Simulation summary

Crystal, Space group, Theory, Total energy with respect to the R3m configuration with 33% unlike-atom pairs [meV per atom]
KBiSSe, "P2/m, no. 10", HSE, 7.724